Computed values

We ran DFT-r2SCAN on dissolved Si in tantalum nitride (TaN) (P6̄2m) (rich limits set by the pure elements or spontaneous vacancies, ignoring other compounds) (remark: this method missed its lab check; may not be converged with the cell's size; this route is in doubt) and found that its activation energy for Ta-vacancy-mediated diffusion at equilibrium under Ta-rich conditions, referenced to the most stable site is 7.00 eV and its activation energy for Ta-vacancy-mediated diffusion at equilibrium under N-rich conditions, referenced to the most stable site is 4.30 eV. When dissolved Y in tantalum carbide (TaC) (Fm3̄m) (rich limits set by the pure elements or spontaneous vacancies, ignoring other compounds) is calculated with RPBE on r2SCAN geometries (remark: the same calculation in r2SCAN missed its lab check), the activation energy for Ta-vacancy-mediated diffusion at equilibrium under Ta-rich conditions, referenced to the most stable site is 7.72 eV and the activation energy for Ta-vacancy-mediated diffusion at equilibrium under C-rich conditions, referenced to the most stable site is 7.31 eV. When dissolved Na in tantalum nitride (Ta₂N) (P3̄1m) (rich limits set by the pure elements or spontaneous vacancies, ignoring other compounds) is calculated with PBEsol on r2SCAN geometries (remark: the same calculation in r2SCAN missed its lab check), the activation energy for Ta-vacancy-mediated diffusion at equilibrium under Ta-rich conditions, referenced to the most stable site is 6.58 eV and the activation energy for Ta-vacancy-mediated diffusion at equilibrium under N-rich conditions, referenced to the most stable site is 4.99 eV. We ran PBEsol on r2SCAN geometries on dissolved Zn in tantalum carbide (Ta₂C) (P3̄m1) (rich limits set by the pure elements or spontaneous vacancies, ignoring other compounds) (remark: the same calculation in r2SCAN missed its lab check) and found that its activation energy for Ta-vacancy-mediated diffusion at equilibrium under Ta-rich conditions, referenced to the most stable site is 8.42 eV and its activation energy for Ta-vacancy-mediated diffusion at equilibrium under C-rich conditions, referenced to the most stable site is 7.42 eV. When dissolved Hf in TaSi2 (P6222) (rich limits set by the pure elements or spontaneous vacancies, ignoring other compounds) is calculated with PBEsol on r2SCAN geometries (remark: the same calculation in r2SCAN missed its lab check; this route is in doubt), the activation energy for Ta-vacancy-mediated diffusion at equilibrium under Ta-rich conditions, referenced to the most stable site is 8.88 eV and the activation energy for Ta-vacancy-mediated diffusion at equilibrium under Si-rich conditions, referenced to the most stable site is 7.13 eV.